Calculated properties

[r²SCAN+rVV10] zero-bias MIM junction of FE Hf₀.₅Zr₀.₅O₂(001) (Pca2_1) with W(110) on both sides, 8 cation planes thick, ordered alloy, bcc W strained to fit the film, abrupt single-domain model, polarization counted from cubic fluorite, with 1/6 O removed for each outermost cation at its top interface, polarized toward the top interface (remark: not checked against measurements): out-of-plane electric field in the film (negative if it opposes the polarization) = 0.8 MV/cm
[LDA on r²SCAN+rVV10 geometries] shorted PbTiO₃-based FeCAP (P4mm phase, (001) orientation) with Pt(001) electrodes, 17 cation planes thick, ending in PbO, fcc Pt strained to fit the film, abrupt single-domain model, with Ca in place of all the outermost cations at its top interface, polarized away from the top interface (remark: not checked against measurements): out-of-plane electric field in the film (negative if it opposes the polarization) = -1.3 MV/cm
[TASK on r²SCAN+rVV10 geometries] zero-bias MIM junction of FE Hf₀.₅Zr₀.₅O₂(001) (Pca2_1) with Mo(110) on both sides, 8 cation planes thick, ordered alloy, bcc Mo strained to fit the film, abrupt single-domain model, polarization counted from cubic fluorite, with 1/2 O removed and 1/2 F added for each outermost cation at its top interface, polarized toward the top interface (remark: not checked against measurements): out-of-plane electric field in the film (negative if it opposes the polarization) = -0.6 MV/cm
[RPBE on r²SCAN+rVV10 geometries] VN(111)/Pca2_1-Hf₀.₅Zr₀.₅O₂(111)/VN(111) junction in short circuit with N termination of both electrodes, tFE = 6 cation layers, ordered cations, B1-VN strained to the FE lattice, abrupt monodomain model, P vs. cubic fluorite (remark: not checked against measurements; the electrode is strained by up to 6.9%; an electrode reconstructed): out-of-plane electric field in the film (negative if it opposes the polarization) = -0.8 MV/cm
[r²SCAN+rVV10] wurtzite-phase Al₀.₆₇Sc₀.₃₃N (0001) layer between two grounded Ti-terminated TiN (111) contacts, 8 cation planes thick, ordered alloy with zigzag chains of the rarer cation, rock-salt TiN strained to fit the film, abrupt single-domain model, with 1 N added for each outermost cation at its top interface, polarized toward the top interface (remark: not checked against measurements; the electrode is strained by up to 5.6%): out-of-plane electric field in the film (negative if it opposes the polarization) = 7.9 MV/cm
[RPBE on r²SCAN+rVV10 geometries] shorted KNbO₃-based FeCAP (P4mm phase, (001) orientation) with Al(001) electrodes, 16 cation planes thick, ending in NbO2 below and KO above, fcc Al strained to fit the film, abrupt single-domain model, polarized away from the top interface (remark: not checked against measurements; an electrode reconstructed; sensitive to the k-mesh; carriers spilled into the film in r2SCAN+rVV10, so barriers and fields reflect a pinned band edge, not the interface): out-of-plane electric field in the film (negative if it opposes the polarization) = -1.3 MV/cm
[LDA on r²SCAN+rVV10 geometries] a shorted capacitor of tetragonal (P4mm) BaTiO3 (001) between RuO2-ended SrRuO3(001) electrodes, 17 cation planes thick, ending in BaO, cubic perovskite SrRuO3 strained to fit the film, abrupt single-domain model, with Pb in place of all the outermost cations at its top interface, polarized toward the top interface (remark: not checked against measurements; sensitive to spin; a band edge may be pinned at the Fermi level): out-of-plane electric field in the film (negative if it opposes the polarization) = -2.1 MV/cm
[PBEsol on r²SCAN+rVV10 geometries] short-circuited metal-insulator-metal stack (metal: Mo(110), insulator: wurtzite Al₀.₆₇Sc₀.₃₃N(0001)), monodomain layer 8 cation planes thick, lower-fraction cation ordered into zigzag chains, abrupt junctions, bcc Mo strained to be commensurate with the layer (remark: not checked against measurements): out-of-plane electric field in the film (negative if it opposes the polarization) = 2.0 MV/cm
[LDA on r²SCAN+rVV10 geometries] wurtzite-phase AlN (0001) layer between two grounded Ti-terminated TiN (111) contacts, thickness 10 cation planes, B1-TiN strained in plane to the ferroelectric, atomically sharp interfaces, monodomain (remark: not checked against measurements; sensitive to spin): out-of-plane electric field in the film (negative if it opposes the polarization) = 1.3 MV/cm
[LDA on r²SCAN+rVV10 geometries] zero-bias MIM junction of FE Hf₀.₅Zr₀.₅O₂(111) (Pca2_1) with Ru(0001) on both sides, 6 cation planes thick, ordered alloy, hcp Ru strained to fit the film, abrupt single-domain model, polarization counted from cubic fluorite, with 1/2 O removed for each outermost cation at its top interface, polarized toward the top interface (remark: not checked against measurements): out-of-plane electric field in the film (negative if it opposes the polarization) = -1.0 MV/cm
[LDA on r²SCAN+rVV10 geometries] wurtzite-phase GaN (0001) layer between two grounded Ti-terminated TiC (111) contacts, thickness 8 cation planes, B1-TiC strained in plane to the ferroelectric, atomically sharp interfaces, monodomain (remark: not checked against measurements; a band edge is near the Fermi level in r2SCAN+rVV10, so carriers may spill into the film): out-of-plane electric field in the film (negative if it opposes the polarization) = 4.4 MV/cm
[LDA on r²SCAN+rVV10 geometries] a shorted capacitor of tetragonal (P4mm) PbTiO3 (001) between Pd(001) electrodes, 16 cation planes thick, ending in TiO2 below and PbO above, fcc Pd strained to fit the film, abrupt single-domain model, polarized away from the top interface (remark: not checked against measurements; carriers spilled into the film in r2SCAN+rVV10, so barriers and fields reflect a pinned band edge, not the interface): out-of-plane electric field in the film (negative if it opposes the polarization) = -4.4 MV/cm